{"formula": "Si(100)-(2×1), with one H on each dimer atom", "case": "reaction Si-H* + SiH3Cl → Si-SiH3* + HCl, 1.18 nm² cell, gas at 10 Pa", "xc": "transition-state theory on HSE06-D3(BJ)//r2SCAN+rVV10", "remark": "r2SCAN+rVV10 missed its lab check on sticking probabilities; with estimated vibrations", "lg(r_net / s⁻¹) per site, competing pathways excluded, T = 150 °C": -15.9, "lg(r_net / s⁻¹) per site, competing pathways excluded, T = 250 °C": -12.6, "lg(r_net / s⁻¹) per site, competing pathways excluded, T = 350 °C": -10.2, "lg(r_net / s⁻¹) per site, competing pathways excluded, T = 450 °C": -8.5}
{"formula": "a-HfO2 slab with 6.7 surface OH per nm²", "case": "reaction [C2H5O]* + Hf(OtBu)4 → OtBu* + [C2H5O]Hf(OtBu)3 (Hf(OtBu)4 = tetrakis(tert-butoxo)hafnium) at a full inhibitor layer of ethanol (bound by EtOH + OH* → C2H5O* + H2O; 5.9 per nm²), 1.19 nm² cell, gas at 10 Pa", "xc": "transition-state theory on r2SCAN+rVV10", "remark": "not checked against measurements; from a constrained structure, not a true saddle; in the adsorbed product the ligand only bridges to the surface; one patch of a glass that a learned potential made; the constraint may raise the top; with estimated vibrations", "lg(k_rev/s⁻¹), T = 250 °C": 9.3}
{"formula": "Rh3P2", "sg": "P-4m2, no. 115", "xc": "RPBE//rev-vdW-DF2", "remark": "not checked against measurements; has imaginary modes", "formation energy from the elements (from solid Rh and black phosphorus) [eV/atom]": -0.68}
{"formula": "gaseous NbCl4(PH3)", "case": "name: tetrachloro(phosphine)niobium", "xc": "ωB97M-V//ωB97X-D3(BJ)", "remark": "not checked against measurements", "adiabatic IP [eV]": 7.60}
{"formula": "Si-for-Al substitution at the Σ5 (310)[001] symmetric tilt grain boundary in RuAl of CsCl type", "case": "substituting on the most compressed Al site, one solute atom per 0.84 nm²", "xc": "DFT-r2SCAN", "remark": "not checked against measurements", "E_seg relative to a substitutional site in bulk RuAl (negative if bound) [eV]": -0.24}
{"formula": "HfF4(100)", "case": "ligand transfer F* + SiCl(CH3)3 → Cl* + SiF(CH3)3, which hands Cl to a top Hf atom (originally bonded to 6 F), 1.52 nm² cell", "xc": "HSE06-D3(BJ)//r2SCAN+rVV10", "remark": "not checked against measurements", "reactant adsorption energy before reaction (negative means binding) [eV]": -1.08, "energy of the separated products relative to the separated reactants [eV]": -0.15, "reaction energy to the adsorbed products, referenced to the separated reactants, excluding desorption [eV]": -1.06, "reaction energy of the product desorption step [eV]": 0.91}
{"formula": "Si–N bond cleavage by aqueous HF2⁻ in the silicon nitride cluster model Si(NH2)2(OH)-NHSiH3", "case": "3 further explicit waters, etchant at 1 mol/L, an alternative to the lowest path found, associative path", "xc": "ωB97M-V/SMD//B3LYP-D4", "remark": "this method missed its lab check; ωB97M-V's Si-N barriers are far below those from measured etch rates", "effective activation Gibbs energy at 25 °C (maximum rise above the lowest preceding minimum, reactants included) [kJ mol⁻¹]": 86.0}
{"formula": "a-SiO2 with 4.1 surface OH sites per nm²", "case": "band of the O-H stretch of weakly hydrogen-bonded OH bonded to Si (one mode per cell) at the reacting site after the step O-H* + SiHCl3 → O-SiHCl2* + HCl, 1.5 nm² cell", "xc": "rev-vdW-DF2", "remark": "one small patch, and a learned potential made the glass; the product may have lower forms", "mean bond length ⟨r⟩ of the stretching bonds [Å]": 0.978}
{"formula": "a-InGaZnO (In:Ga:Zn = 1:3:6)", "case": "O atom (neighbours Ga at 1.85 Å (which has 3 O), Ga at 1.85 Å (4 O), Zn at 2.05 Å (4 O); 2.96 Å from the defect) at an O vacancy (charge +1; the missing O was bonded to 2 Ga and 2 Zn; nearest metals Ga at 1.8 Å, Zn at 1.9 Å, Ga at 2.4 Å, Zn at 2.4 Å and Ga at 3.5 Å)", "xc": "DFT-r2SCAN", "remark": "not checked against measurements; a learned potential made the glass; this form is never the stable one in HSE06", "one-third of the trace of the ¹⁷O hyperfine tensor [MHz]": -54.9, "¹⁷O HFC tensor principal value of least magnitude [MHz]": -42.8, "intermediate-magnitude principal value of the ¹⁷O hyperfine tensor [MHz]": -43.4, "principal ¹⁷O hyperfine coupling constant of largest magnitude [MHz]": -78.4}
{"formula": "reaction Ir(acac)3(g) + 57/4 O2(g) → Ir(s) + 9 CO2(g) + 6 CO(g) + 21/2 H2O(g)", "case": "acac: acetylacetonate", "xc": "rev-vdW-DF2", "remark": "this method missed its lab check, putting depositions too far uphill", "electronic energy of reaction [eV]": -52.04, "reaction free energy at 200 °C with each gas at 1 bar [eV]": -59.60, "reaction free energy at 300 °C with each gas at 1 bar [eV]": -61.12, "reaction free energy at 400 °C with each gas at 1 bar [eV]": -62.63}
{"formula": "corundum-type Ga2O3", "case": "As_Ga center, charge +2, no free-carrier scattering, 1e20 defects/cm³", "xc": "PBEsol (partly with r2SCAN force constants) + T-matrix and Boltzmann transport", "remark": "the same calculation in r2SCAN missed its lab check on dopants that give free carriers; the defect's scattering is probably a little low", "mean defect scattering rate of 1.5 THz phonons [ns⁻¹]": 0.51, "mean defect scattering rate of 2 THz phonons [ns⁻¹]": 2.1, "mean defect scattering rate of 3 THz phonons [ns⁻¹]": 25, "mean defect scattering rate of 4 THz phonons [ns⁻¹]": 55, "mean defect scattering rate of 6 THz phonons [ns⁻¹]": 53, "mean defect scattering rate of 8 THz phonons [ns⁻¹]": 88}
{"formula": "BaAg2", "sg": "P6/mmm, no. 191", "case": "r2SCAN structure", "xc": "DFT-HSE06", "ρ₀λ product along a (constant mean free path approximation) [×10⁻¹⁶ Ω m²]": 19.2, "resistivity–mean free path product for transport along c, constant-λ approximation [×10⁻¹⁶ Ω m²]": 31.8, "resistivity × mean free path (constant MFP, based on direction-averaged conductivity) [×10⁻¹⁶ Ω m²]": 22.1}
{"formula": "amorphous Ga-Zn mixed oxide with a molar Ga-to-Zn ratio of 1:5", "case": "O vacancy holding one H (charge 0; as H on metal; the missing O was bonded to 1 Ga and 3 Zn; nearest metals Ga at 1.7 Å, Zn at 2.2 Å, Zn at 2.3 Å, Zn at 2.7 Å and Zn at 3.3 Å)", "xc": "DFT-r2SCAN", "remark": "not checked against measurements; a learned potential made the glass; it may ionize in a larger cell; this form is never the stable one in HSE06", "In, Ga and H hyperfine-induced ESR width (SD of the full spectrum about its centre) [mT]": 67.0, "overall ESR hyperfine broadening from In, Ga and H nuclei (standard deviation σ, single dominant nucleus excluded) [mT]": 2.2, "spin PR (fraction of the ~150-atom supercell)": 0.046}
{"formula": "Zr(NEtMe)4 adsorbed on bare Co(0001)", "case": "coverage 0.68 per nm², intact", "xc": "rev-vdW-DF2", "d_min(Zr_ads-Co_surf) [Å]": 3.02}
{"formula": "F impurity at the fcc Rh Σ9 (221)[1-10] symmetric tilt GB", "case": "substituting for Rh, 1.15 solute atoms per nm²", "xc": "DFT-r2SCAN", "nearest-neighbor F-Rh distance (shortest) [Å]": 2.05, "net Bader charge of the F solute atom [e]": -0.68, "additional expansion perpendicular to the boundary plane vs. the clean boundary [Å]": -0.03}
{"formula": "initially bare MgO(100), after replacing 2.8 O per nm² by 2 F each", "case": "removal of one surface atom as MgF2(g), 1.41 nm² cell", "xc": "r2SCAN+rVV10", "remark": "not checked against measurements; a rebuilt layer, which a real surface needn't reach; an upper bound", "removal energy at the easiest site found, with any ligands taken from the surface [eV]": 5.33}